- the gas-phase dissociative electron attachment e⁻ + SeI4 → SeI3 + I⁻: B2GP-PLYP-D3(BJ)//ωB97X-D3(BJ) (remark: not checked against measurements) thermochemical threshold energy at 0 K -2.21 eV